{"formula": "In2AlSb3", "sg": "P3m1", "case": "Pb substituting for Al, substituted fraction x = 1/4", "xc": "DFT-PBE", "cell parameter a [angstrom]": 4.654, "lattice parameter c [angstrom]": 11.33, "⟨d⟩ from the doped site to its 4 NNs [angstrom]": 3.014, "atomic volume change ΔΩ/Ω0 [%]": 3.005}
{"formula": "NiGaS2Br2", "sg": "Pmm2", "xc": "rVV10", "cell parameter a [angstrom]": 3.512, "b-axis length [angstrom]": 5.000, "lattice parameter c [angstrom]": 7.533, "mass density [g/cm³]": 4.423, "mean nearest-neighbour (NN) spacing [angstrom]": 2.404, "average spacing between neighboring layers [angstrom]": 7.534}